Computed values

r2SCAN+rVV10 predicts that BaHg2 in Imma, No. 74 has a calculated density of 9.84 g/cc, an energy relative to the most stable decomposition products of -55 meV/atom, a cohesive energy E_c of 1.84 eV atom⁻¹ and a total DOS at the Fermi energy of 0.52 per eV per atom. r2SCAN+rVV10 predicts that ordered Sr0.5Ca0.5TiO3 in R3, No. 146 (without spin polarization) has a calculated density of 4.59 g/cc and a cohesive energy E_c of 6.61 eV atom⁻¹. DFT-PBE predicts that Na3Be4As4 in P-6m2, No. 187 has a calculated density of 2.94 g/cc, an energy relative to the most stable decomposition products of 105 meV/atom, a cohesive energy E_c of 2.98 eV atom⁻¹ and a total DOS at the Fermi energy of 0.34 per eV per atom. DFT (r2SCAN) predicts that LaYSi2 in Cmcm, No. 63 has a calculated density of 4.92 g/cc, an energy relative to the most stable decomposition products of 11 meV/atom, a cohesive energy E_c of 5.19 eV atom⁻¹ and a total DOS at the Fermi energy of 0.69 per eV per atom. Experimentally, SmSBr (P21/c) has a density of 5.35 g/cm³ (monoclinic, X-ray density). r2SCAN+rVV10 gives SmSBr in P2_1/c, No. 14 a calculated density of 5.38 g/cc and an energy relative to the most stable decomposition products of -7 meV/atom. Experimentally, HgF2 (Fm-3m) has a cohesive energy of 2.25 eV per atom (heats of formation). DFT (r2SCAN) predicts that HgF2 in Fm-3m has a calculated density of 9.28 g/cc, an energy relative to the most stable decomposition products of -220 meV/atom and a cohesive energy E_c of 2.35 eV atom⁻¹. DFT (r2SCAN) predicts that Ba3Si2S in Cmmm has a calculated density of 4.17 g/cc, an energy relative to the most stable decomposition products of 56 meV/atom, a cohesive energy E_c of 4.17 eV atom⁻¹ and a total DOS at the Fermi energy of 0.26 per eV per atom. vdW-DF3-opt2 predicts that Ra3Sn2Te2 in R-3m has a calculated density of 6.60 g/cc, an energy relative to the most stable decomposition products of 17 meV/atom and a total DOS at the Fermi energy of 0.07 per eV per atom. r2SCAN+rVV10 predicts that SiPCl in Pmn21 has a calculated density of 2.31 g/cc, an energy relative to the most stable decomposition products of 19 meV/atom and a cohesive energy E_c of 3.93 eV atom⁻¹. r2SCAN+rVV10 gives Rb2Be2O3 in C2/c, No. 15 a calculated density of 3.25 g/cc, an energy relative to the most stable decomposition products of 43 meV/atom and a cohesive energy E_c of 4.85 eV atom⁻¹. DFT (r2SCAN) predicts that TlInPb2 in R-3m has a calculated density of 10.19 g/cc, a cohesive energy E_c of 2.53 eV atom⁻¹ and a total DOS at the Fermi energy of 0.407 per eV per atom. r2SCAN+rVV10 predicts that Y5C2I8 in C2/m, No. 12 has a calculated density of 5.19 g/cc, an energy relative to the most stable decomposition products of 41 meV/atom, a cohesive energy E_c of 4.61 eV atom⁻¹ and a total DOS at the Fermi energy of 0.21 per eV per atom. DFT-PBEsol gives Sr(SCN)2 (strontium thiocyanate) in Pnnm, No. 58 a calculated density of 2.41 g/cc. DFT (r2SCAN) predicts that olivine-type Mg2SiS4 has a calculated density of 2.43 g/cc, an energy relative to the most stable decomposition products of -44 meV/atom and a cohesive energy E_c of 4.17 eV atom⁻¹. r2SCAN+rVV10 predicts that Ca2SnAsBr5 in P3m1, No. 156 has a calculated density of 3.87 g/cc, an energy relative to the most stable decomposition products of 43 meV/atom and a cohesive energy E_c of 3.68 eV atom⁻¹. DFT (r2SCAN) predicts that RbAgO in I4/mmm has a calculated density of 4.75 g/cc, an energy relative to the most stable decomposition products of -71 meV/atom and a cohesive energy E_c of 3.01 eV atom⁻¹.